First-principles data

Compound	Symmetry	System	Method	Remark	Result
tetragonal SrZn2AgGa	I4mm	using the SrZn2InGa cell parameters	HSE	-	density of states within about 0.2 eV of the Fermi level 0.453 states/eV per atom
trigonal InAl2P2Sb	P3m1	(0001) in-plane biaxial strain of +2.4%	vdW-DF2	-	density of states within about 0.2 eV of the Fermi level 0.085 states/eV per atom; energy relative to the unstrained cell 9.542 meV/atom; mean in-plane stress, positive in tension 2.313 GPa
cubic LuAu5	F-43m	-	HSE	-	density of states within about 0.2 eV of the Fermi level 0.514 states/eV per atom; shear modulus (Hill average) 15.49 GPa; Young's modulus (Hill average) 44.65 GPa; elastic constant C11 142.3 GPa; elastic constant C12 119.5 GPa; elastic constant C44 19.06 GPa
CrIr3	Pm-3m	+3% uniaxial strain along [111], other dimensions held	optB86b-vdW	-	density of states within about 0.2 eV of the Fermi level 0.771 states/eV per atom; mean Fermi velocity 5.324 10⁵ m/s; spin polarisation near the Fermi level 41.84 %; largest spin moment on one atom 1.756 μB; energy relative to the unstrained cell 24.51 meV/atom; uniaxial stress, positive in tension 18.37 GPa
AgAl7	Cmmm	-	SG4	-	density of states within about 0.2 eV of the Fermi level 0.329 states/eV per atom
cubic Rb2NaCaF6	Fm-3m	P = 9 GPa	SCAN+rVV10	doubtful: a missing or small moment may come from starting with too little spin, or none	density of states within about 0.2 eV of the Fermi level 1.766 states/eV per atom
trigonal TiPt2S3Se3	P3m1	(0001) in-plane biaxial strain of -3%	optB88-vdW	-	density of states within about 0.2 eV of the Fermi level 0.112 states/eV per atom; energy relative to the unstrained cell 18.76 meV/atom; mean in-plane stress, positive in tension -4.786 GPa
La3YO	Pm-3m	at 1.5 GPa	GGA-PBEsol	-	density of states within about 0.2 eV of the Fermi level 0.828 states/eV per atom
W2IrRh	Cmmm	-	BEEF-vdW	-	density of states within about 0.2 eV of the Fermi level 0.493 states/eV per atom; Drude plasma energy (mean over directions) 7.037 eV; resistivity times mean free path, ρλ (mean over directions) 8.023 10⁻¹⁶ Ω m²
cubic Y6InSnC2	Fm-3m	using the Y6SnGeC2 cell parameters	r²SCAN	-	density of states within about 0.2 eV of the Fermi level 0.287 states/eV per atom
Zr3C2N	I4/mmm	-	GGA-PBEsol	-	density of states within about 0.2 eV of the Fermi level 0.228 states/eV per atom; shear modulus (Hill average) 183.1 GPa; Young's modulus (Hill average) 441.0 GPa; elastic constant C11 482.5 GPa; elastic constant C12 153.5 GPa; elastic constant C13 108.8 GPa
rammelsbergite (NiAs2)	-	-	HSE	-	density of states within about 0.2 eV of the Fermi level 0.270 states/eV per atom
CaLa2GeO	P4/mmm	-	optB88-vdW	-	density of states within about 0.2 eV of the Fermi level 0.871 states/eV per atom
orthorhombic Mg5Y	Cmmm	+2.4% shear deformation between [001] and [100]	revTPSS	-	density of states within about 0.2 eV of the Fermi level 0.588 states/eV per atom; energy relative to the unstrained cell 1.461 meV/atom; shear stress 0.817 GPa
orthorhombic V3Ag	Cmmm	using the Mo3Ag cell parameters	r²SCAN	-	density of states within about 0.2 eV of the Fermi level 1.147 states/eV per atom; mean Fermi velocity 2.539 10⁵ m/s
WIr5Al4	P4/mmm	-	LDA	-	density of states within about 0.2 eV of the Fermi level 0.286 states/eV per atom
Zr2Cu2GeSiAs2	P-4m2	-	r2SCAN+D3(BJ)	-	density of states within about 0.2 eV of the Fermi level 0.155 states/eV per atom
hexagonal PtAg	P6_3/mmc	-	GGA-PBEsol	-	density of states within about 0.2 eV of the Fermi level 0.410 states/eV per atom; mean Fermi velocity 8.282 10⁵ m/s; Drude plasma energy (mean over directions) 6.922 eV; Drude plasma energy (in the basal plane) 7.597 eV; Drude plasma energy (along c) 5.322 eV; resistivity times mean free path, ρλ (mean over directions) 8.724 10⁻¹⁶ Ω m²
orthorhombic ZrWN	Imma	-	GGA-PBEsol	-	density of states within about 0.2 eV of the Fermi level 0.426 states/eV per atom; shear modulus (Hill average) 117.0 GPa; Young's modulus (Hill average) 304.2 GPa; Drude plasma energy (mean over directions) 4.329 eV; resistivity times mean free path, ρλ (mean over directions) 13.77 10⁻¹⁶ Ω m²; Poisson's ratio (Hill average) 0.300
V3S2	I4/mmm	at 6 GPa	optB88-vdW	-	density of states within about 0.2 eV of the Fermi level 0.689 states/eV per atom
cubic Mn8N	Fm-3m	-	r²SCAN	-	density of states within about 0.2 eV of the Fermi level 0.937 states/eV per atom; spin polarisation near the Fermi level -51.27 %; largest spin moment on one atom 3.936 μB
cubic VPd3	Pm-3m	(111) in-plane biaxial strain of +2.4%	r²SCAN	not the ground state; doubtful	density of states within about 0.2 eV of the Fermi level 0.884 states/eV per atom; mean Fermi velocity 2.992 10⁵ m/s; spin polarisation near the Fermi level 52.08 %
rhombohedral GaAuBi2	R3m	P = 3 GPa	GGA-PBEsol	-	density of states within about 0.2 eV of the Fermi level 0.427 states/eV per atom; mean Fermi velocity 7.169 10⁵ m/s
tetragonal Nb4Co	I4/m	using the Nb4Rh cell parameters	HSE	-	density of states within about 0.2 eV of the Fermi level 0.554 states/eV per atom